| formula | symmetry | theory | remark | formation energy [eV/atom] |
|---|---|---|---|---|
| BrF$_2$Na | R$\bar{3}$m, rhombohedral | RPA@r2SCAN | doubtful: it includes the strain energy of another functional's geometry | -1.82 |